{"compound": "Sr2PdF6", "space_group": "No. 64", "method": "r2SCAN", "maximum phonon wavenumber [cm^-1]": 569, "highest zone-centre LO frequency [cm^-1]": 569, "average phonon wavenumber [cm^-1]": 236, "Debye temperature θD from the average phonon frequency [K]": 452, "widest phononic band gap [cm^-1]": 56, "E_ZPE [meV atom⁻¹]": 43.8}
{"compound": "ordered Sr0.2Ca0.8O", "space_group": "No. 12", "method": "r2SCAN", "maximum phonon wavenumber [cm^-1]": 553, "highest zone-centre LO frequency [cm^-1]": 553, "average phonon wavenumber [cm^-1]": 277, "Debye temperature θD from the average phonon frequency [K]": 531, "widest phononic band gap [cm^-1]": 0, "E_ZPE [meV atom⁻¹]": 51.5}
{"compound": "LaCr4Se8", "space_group": "No. 166", "method": "r2SCAN", "maximum phonon wavenumber [cm^-1]": 281, "average phonon wavenumber [cm^-1]": 155, "Debye temperature θD from the average phonon frequency [K]": 297, "widest phononic band gap [cm^-1]": 10, "E_ZPE [meV atom⁻¹]": 28.8, "specific heat at constant volume at 298 K [J g⁻¹ K⁻¹]": 0.314}
{"compound": "Cu2O(SO4)", "space_group": "C2/m", "method": "r2SCAN", "maximum phonon wavenumber [cm^-1]": 1257, "highest zone-centre LO frequency [cm^-1]": 1256}
{"compound": "NiIrTeO6", "space_group": "P-31c", "method": "r²SCAN+U", "remark": "may be too low, without LO-TO splitting", "maximum phonon wavenumber [cm^-1]": 686}
{"compound": "CaSnF6", "space_group": "No. 148", "method": "r2SCAN", "maximum phonon wavenumber [cm^-1]": 637, "highest zone-centre LO frequency [cm^-1]": 637, "average phonon wavenumber [cm^-1]": 270, "Debye temperature θD from the average phonon frequency [K]": 518, "widest phononic band gap [cm^-1]": 140, "E_ZPE [meV atom⁻¹]": 50.2}
{"compound": "SrMg3Si2", "space_group": "C2/m", "method": "r2SCAN", "maximum phonon wavenumber [cm^-1]": 367, "average phonon wavenumber [cm^-1]": 197, "Debye temperature θD from the average phonon frequency [K]": 379, "widest phononic band gap [cm^-1]": 22, "E_ZPE [meV atom⁻¹]": 36.7, "specific heat at constant volume at 298 K [J g⁻¹ K⁻¹]": 0.635}
{"compound": "Ca2P2Se6", "space_group": "No. 148", "method": "r²SCAN+rVV10", "maximum phonon wavenumber [cm^-1]": 488, "average phonon wavenumber [cm^-1]": 192, "Debye temperature θD from the average phonon frequency [K]": 369, "widest phononic band gap [cm^-1]": 120, "E_ZPE [meV atom⁻¹]": 35.8, "specific heat at constant volume at 298 K [J g⁻¹ K⁻¹]": 0.368}
{"compound": "MgFe2SnO6", "space_group": "No. 146", "method": "r²SCAN+U", "maximum phonon wavenumber [cm^-1]": 679, "highest zone-centre LO frequency [cm^-1]": 666, "average phonon wavenumber [cm^-1]": 372, "Debye temperature θD from the average phonon frequency [K]": 714, "widest phononic band gap [cm^-1]": 9, "E_ZPE [meV atom⁻¹]": 69.2}
{"compound": "BaAg2Sn2", "space_group": "No. 139", "method": "r2SCAN", "maximum phonon wavenumber [cm^-1]": 160, "average phonon wavenumber [cm^-1]": 91, "Debye temperature θD from the average phonon frequency [K]": 175, "widest phononic band gap [cm^-1]": 9, "E_ZPE [meV atom⁻¹]": 16.9, "specific heat at constant volume at 298 K [J g⁻¹ K⁻¹]": 0.207}
{"compound": "GdPdP", "space_group": "No. 194", "method": "r2SCAN", "maximum phonon wavenumber [cm^-1]": 353, "average phonon wavenumber [cm^-1]": 157, "Debye temperature θD from the average phonon frequency [K]": 301, "widest phononic band gap [cm^-1]": 104, "E_ZPE [meV atom⁻¹]": 29.2, "specific heat at constant volume at 298 K [J g⁻¹ K⁻¹]": 0.239}
{"compound": "ordered Hf0.75Zr0.25O2", "space_group": "No. 121", "method": "r2SCAN", "maximum phonon wavenumber [cm^-1]": 730, "highest zone-centre LO frequency [cm^-1]": 730, "average phonon wavenumber [cm^-1]": 360, "Debye temperature θD from the average phonon frequency [K]": 691, "widest phononic band gap [cm^-1]": 0, "E_ZPE [meV atom⁻¹]": 67.0}